Simulation summary

| formula | functional | remark | static relative permittivity ε$_r$ |
|---|---|---|---|
| melt-quenched amorphous Sn$_{0.39}$Zn$_{0.35}$Hf$_{0.26}$O$_{1.65}$ | r2SCAN meta-GGA | a learned potential made the glass | 15.2 |
| melt-quenched amorphous Ta$_{0.61}$Hf$_{0.39}$O$_{2.3}$ | r2SCAN meta-GGA | a learned potential made the glass | 16.8 |